Simulation summary

[GGA-PBEsol] FeBC (space group P63mc, hexagonal), (10-10) slab, 4.7-Å-thick slab (remark: doubtful: the cells may differ in a second way, such as a distortion that only some of them made, so their differences needn't come from the stated change): electron work function = 4.70 eV
[DFT-LDA] FeB-type TiSi (space group Pnma, orthorhombic), (100) slab, 9.8-Å-thick slab: electron work function = 3.27 eV
[GGA-PBEsol] NbP (space group I41md, tetragonal), (110) slab, 7.0-Å-thick slab: electron work function = 3.99 eV
[GGA-PBEsol] Al2TaNbTe8, sheet: electron work function = 4.92 eV
[GGA-PBE] PdNiGe2 (space group P21/m), (010) surface, 7.0 Å film: electron work function = 4.31 eV
[vdW-DF-cx] ZrPdSn (space group F-43m), (110) surface, 8.9 Å film: electron work function = 4.07 eV
[optB88-vdW] Re2Hf (space group P63/mmc, hexagonal), (10-10) slab, 4.5-Å-thick slab: electron work function = 4.34 eV
[GGA-PBEsol] TiW2 (space group Fmmm), (100) surface, 4.7 Å film: electron work function = 3.73 eV